{"compound": "TaTi₅C₄Si₂", "space_group": "P3m1", "method": "hybrid DFT (HSE06)", "calculated band gap [eV]": 0.00}
{"compound": "B4P2AsSb", "space_group": "P-4m2", "system": "-3% uniaxial strain along [001]", "method": "GLLB-SC", "calculated band gap [eV]": 0.78}